CePtZn (101) surface (Pnma) by DFT-r2SCAN -> surface energy γ 1.10 J m-2